formula, space group, system, method, remark, result
TiAl3, I4/mmm, "Y on Al's site, the lowest of the inequivalent sites, rich limits set by the pure elements or spontaneous vacancies, ignoring other compounds", RPBE on r²SCAN geometries, not checked against measurements, "solution energy (Ti-rich, Y from bulk Y) 0.83 eV; solution energy (Al-rich, Y from bulk Y) 1.34 eV"
extra Sn atom in hydrogenated amorphous silicon carbide (SiC:H) with 42% H, -, "charge 0, mean over cells' lowest sites", DD-PBE0 on r²SCAN geometries, not checked against measurements; the glass is a bond-switching model, solution energy (against a free Sn atom) -1.12 eV
Mo-Al compound Mo₃Al, No. 223, "Ni dopant on an Al site (Ni_Al), rich limits set by the pure elements or spontaneous vacancies, ignoring other compounds", DFT-r2SCAN, not checked against measurements, "solution energy (Mo-rich, Ni from bulk Ni) 0.28 eV; solution energy (Al-rich, Ni from bulk Ni) 1.31 eV"
RhAl (rhodium aluminide), No. 221, "V_Rh–Br complex, Br next to 8 Al and 6 Rh, including the vacancy's formation, Br taken from Br2 gas, removed Rh referred to the pure element", r²SCAN+rVV10 on rescaled r²SCAN geometries, not checked against measurements, solution energy (without zero-point energy) 6.03 eV; solution energy (with zero-point energy from r2SCAN) 6.04 eV
TiSi2, Fddd, "V on Si's site, rich limits set by the pure elements or spontaneous vacancies, ignoring other compounds", optB86b-vdW on r²SCAN geometries, not checked against measurements, "solution energy (Ti-rich, V from bulk V) 0.41 eV; solution energy (Si-rich, V from bulk V) 1.24 eV"
IrO₂ (iridium oxide), No. 136, Hf dopant on an Ir site (Hf_Ir), DFT-r2SCAN, not checked against measurements, solution energy (against bulk Hf and bulk Ir) -7.37 eV
La atom inserted into amorphous Zr₄₁Si₁₁N₄₈, -, "relaxed from the largest voids, mean over sites", DFT-r2SCAN, "not checked against measurements; a learned potential made the glass; an estimate, as the glass settled further at some sites", solution energy (against bulk La) -0.54 eV
Nb4N3, I4/mmm, "Bi on Nb's site, the lowest of the inequivalent sites", DFT-r2SCAN, not checked against measurements, solution energy (against bulk Bi and bulk Nb) 5.99 eV
Co (cobalt), No. 194, "vacancy-trapped phosphorus, ferromagnetic, P next to 12 Co, including the vacancy's formation, P taken from P2 gas", PBEsol on rescaled RPBE geometries, not checked against measurements, solution energy (without zero-point energy) -2.22 eV; solution energy (with zero-point energy from RPBE) -2.21 eV
MoP, P-6m2, interstitial Ag, RPBE on r²SCAN geometries, not checked against measurements, solution energy (against bulk Ag) 7.27 eV
IrSi (iridium monosilicide), No. 62, W dopant on an Ir site (W_Ir), optB86b-vdW on r²SCAN geometries, not checked against measurements, solution energy (against bulk W and bulk Ir) 1.62 eV
ZrC, Fm-3m, Nb on Zr's site, PBEsol on r²SCAN geometries, not checked against measurements, solution energy (against bulk Nb and bulk Zr) 0.40 eV